DFT results

Calculations on InGa₂P₃ [P3m1, no. 156] with PBE (remark: without LO-TO splitting) yield a highest-frequency Γ mode without LO–TO splitting of 357 1/cm.